| Compound | Space group | System | Functional | Mean atomic volume [A^3/atom] |
|---|---|---|---|---|
| Bi₂NiS₅ | P2/m, monoclinic | - | r²SCAN+rVV10 | 23.0 |
| NiSi2O5 | P2/c | - | r²SCAN+U | 11.8 |
| LaZrO₂ | P3̄m1, trigonal | - | r2SCAN | 16.7 |
| Cs₅NiBi₃ | Cmcm, orthorhombic | NM calculation | r2SCAN | 48.5 |